Computed values

Calculations on cubic Ba2O6TaTi (space group Fm-3m, No. 225) with r²SCAN yield a phonon-limited resistivity at 300 K of 16.7 μΩ cm.
With PBEsol, we obtain for Zr3C2 (space group C2/m) a phonon-limited resistivity at 300 K of 21.1 μΩ cm.
With PBEsol, we obtain for SrNi2Ga3 (space group P6/mmm) a phonon-limited resistivity at 300 K of 31.2 μΩ cm.
With r²SCAN, we obtain for tetragonal ScTe (space group P4/nmm, No. 129) a phonon-limited resistivity at 300 K of 83.6 μΩ cm.
With PBEsol, we obtain for tetragonal AgBa2O4 (space group I4/mmm, No. 139) a phonon-limited resistivity at 300 K of 25.2 μΩ cm.
Calculations on cubic Pd3Rh (space group Pm-3m, No. 221) (on the lattice of Pd3Ag) with PBEsol yield a phonon-limited resistivity at 300 K of 9.5 μΩ cm.
Calculations on tetragonal Ga3RuSr (space group I4mm, No. 107) with PBEsol yield a phonon-limited resistivity at 300 K of 35.9 μΩ cm.
With PBEsol, we obtain for cubic PdPt7 (space group Fm-3m, No. 225) a phonon-limited resistivity at 300 K of 9.1 μΩ cm.
Calculations on NiIr5 (space group P-6m2) (on the lattice of NiCu5) with PBEsol yield a phonon-limited resistivity at 300 K of 5.5 μΩ cm.
With PBEsol, we obtain for Hf2TiNbGe2 (space group P-4m2) a phonon-limited resistivity at 300 K of 26.9 μΩ cm.
Calculations on tetragonal Au2TiZn (space group I4/mmm, No. 139) (on the lattice of TiPd2Zn) with PBEsol yield a phonon-limited resistivity at 300 K of 27.5 μΩ cm.
With PBEsol, we obtain for Hf3Pd (space group P4/mmm) a phonon-limited resistivity at 300 K of 35.9 μΩ cm.
Calculations on orthorhombic IrTiZr (space group Imma, No. 74) with PBEsol yield a phonon-limited resistivity at 300 K of 35.9 μΩ cm.
Calculations on tetragonal GaSc3Zn2 (space group P4/mmm, No. 123) with r²SCAN yield a phonon-limited resistivity at 300 K of 32.2 μΩ cm.
With r²SCAN, we obtain for monoclinic Al3V2 (space group C2/m, No. 12) a phonon-limited resistivity at 300 K of 16.2 μΩ cm.
With PBEsol, we obtain for Hf3TaN4 (space group P-6m2) a phonon-limited resistivity at 300 K of 25.2 μΩ cm.